First-principles data

Crystal  Space group  System  Theory  Volume per atom [A^3/atom]
Sn3RhLa  I4mm  -  r2SCAN+rVV10+SOC  24.7
AlGaInBP4  I-4  -  r2SCAN  19.0
LuTeF  R-3m  -  PBEsol  22.5
AgPdLu2  P4/mmm  +1.5% uniaxial strain along [110]  vdW-DF2  23.2